{"compound": "rhombohedral Co3NiAlGe3", "space_group": "R3, rhombohedral", "method": "r²SCAN", "min. mode Gruneisen parameter at Γ (wavenumbers over 50 cm⁻¹)": 1.44, "Grüneisen constant of the highest-wavenumber vibration at the Brillouin zone centre": 1.58, "dω/dP of the highest-frequency Γ-point mode [cm⁻¹ per GPa]": 3.19, "highest zone-centre vibrational wavenumber excluding the longitudinal-optical (LO) shift [cm⁻¹]": 371, "pressure coefficient of the highest-frequency Raman mode [cm⁻¹ per GPa]": 3.19, "hydrostatic bulk modulus [GPa]": 183}
{"compound": "tetragonal ZrCo2Si2", "space_group": "I4/mmm, tetragonal", "method": "r²SCAN", "min. mode Gruneisen parameter at Γ (wavenumbers over 50 cm⁻¹)": 1.17, "Grüneisen constant of the highest-wavenumber vibration at the Brillouin zone centre": 1.84, "dω/dP of the highest-frequency Γ-point mode [cm⁻¹ per GPa]": 4.73, "highest zone-centre vibrational wavenumber excluding the longitudinal-optical (LO) shift [cm⁻¹]": 513, "pressure coefficient of the highest-frequency Raman mode [cm⁻¹ per GPa]": 4.73, "hydrostatic bulk modulus [GPa]": 199}
{"compound": "tetragonal MgPt7Ge2", "space_group": "I4/mmm, tetragonal", "method": "r²SCAN", "min. mode Gruneisen parameter at Γ (wavenumbers over 50 cm⁻¹)": 2.04, "Grüneisen constant of the highest-wavenumber vibration at the Brillouin zone centre": 2.25, "dω/dP of the highest-frequency Γ-point mode [cm⁻¹ per GPa]": 2.92, "highest zone-centre vibrational wavenumber excluding the longitudinal-optical (LO) shift [cm⁻¹]": 260, "pressure coefficient of the highest-frequency Raman mode [cm⁻¹ per GPa]": 2.58, "hydrostatic bulk modulus [GPa]": 200}
{"compound": "monoclinic CoAl2Si2", "space_group": "C2/m, monoclinic", "method": "r²SCAN", "min. mode Gruneisen parameter at Γ (wavenumbers over 50 cm⁻¹)": 1.20, "Grüneisen constant of the highest-wavenumber vibration at the Brillouin zone centre": 1.48, "dω/dP of the highest-frequency Γ-point mode [cm⁻¹ per GPa]": 4.88, "highest zone-centre vibrational wavenumber excluding the longitudinal-optical (LO) shift [cm⁻¹]": 440, "pressure coefficient of the highest-frequency Raman mode [cm⁻¹ per GPa]": 4.88, "hydrostatic bulk modulus [GPa]": 133}
{"compound": "orthorhombic La3Pd4Ge4", "space_group": "Immm, orthorhombic", "method": "r²SCAN", "min. mode Gruneisen parameter at Γ (wavenumbers over 50 cm⁻¹)": 1.26, "Grüneisen constant of the highest-wavenumber vibration at the Brillouin zone centre": 1.68, "dω/dP of the highest-frequency Γ-point mode [cm⁻¹ per GPa]": 3.92, "highest zone-centre vibrational wavenumber excluding the longitudinal-optical (LO) shift [cm⁻¹]": 227, "pressure coefficient of the highest-frequency Raman mode [cm⁻¹ per GPa]": 3.92, "hydrostatic bulk modulus [GPa]": 97}
{"compound": "tetragonal La2Ni4ZnSi3", "space_group": "P-4m2, tetragonal", "method": "r²SCAN", "min. mode Gruneisen parameter at Γ (wavenumbers over 50 cm⁻¹)": 1.51, "Grüneisen constant of the highest-wavenumber vibration at the Brillouin zone centre": 1.73, "dω/dP of the highest-frequency Γ-point mode [cm⁻¹ per GPa]": 4.42, "highest zone-centre vibrational wavenumber excluding the longitudinal-optical (LO) shift [cm⁻¹]": 318, "pressure coefficient of the highest-frequency Raman mode [cm⁻¹ per GPa]": 4.42, "hydrostatic bulk modulus [GPa]": 124}
{"compound": "monoclinic Dy3Co2Ge4", "space_group": "C2/m, monoclinic", "method": "r²SCAN", "min. mode Gruneisen parameter at Γ (wavenumbers over 50 cm⁻¹)": 1.08, "Grüneisen constant of the highest-wavenumber vibration at the Brillouin zone centre": 1.57, "dω/dP of the highest-frequency Γ-point mode [cm⁻¹ per GPa]": 4.43, "highest zone-centre vibrational wavenumber excluding the longitudinal-optical (LO) shift [cm⁻¹]": 281, "pressure coefficient of the highest-frequency Raman mode [cm⁻¹ per GPa]": 4.43, "hydrostatic bulk modulus [GPa]": 100}
{"compound": "rhombohedral PrGeO", "space_group": "R-3m, rhombohedral", "method": "r²SCAN", "min. mode Gruneisen parameter at Γ (wavenumbers over 50 cm⁻¹)": 0.75, "Grüneisen constant of the highest-wavenumber vibration at the Brillouin zone centre": 0.75, "dω/dP of the highest-frequency Γ-point mode [cm⁻¹ per GPa]": 3.47, "highest zone-centre vibrational wavenumber excluding the longitudinal-optical (LO) shift [cm⁻¹]": 416, "pressure coefficient of the highest-frequency Raman-active mode [cm⁻¹ per GPa]": 3.47, "hydrostatic bulk modulus [GPa]": 90}
{"compound": "ThCr2Si2-type SrCo2Si2", "method": "r²SCAN", "min. mode Gruneisen parameter at Γ (wavenumbers over 50 cm⁻¹)": 0.12, "Grüneisen constant of the highest-wavenumber vibration at the Brillouin zone centre": 0.54, "dω/dP of the highest-frequency Γ-point mode [cm⁻¹ per GPa]": 3.10, "highest zone-centre vibrational wavenumber excluding the longitudinal-optical (LO) shift [cm⁻¹]": 399, "pressure coefficient of the highest-frequency Raman mode [cm⁻¹ per GPa]": 3.10, "hydrostatic bulk modulus [GPa]": 69}
{"compound": "MgBeSi2P4", "space_group": "I-4", "method": "r²SCAN", "min. mode Gruneisen parameter at Γ (wavenumbers over 50 cm⁻¹)": -1.24, "Grüneisen constant of the highest-wavenumber vibration at the Brillouin zone centre": 1.37, "dω/dP of the highest-frequency Γ-point mode [cm⁻¹ per GPa]": 8.02, "highest zone-centre vibrational wavenumber excluding the longitudinal-optical (LO) shift [cm⁻¹]": 518, "pressure coefficient of the highest-frequency Raman mode [cm⁻¹ per GPa]": 8.02, "hydrostatic bulk modulus [GPa]": 89}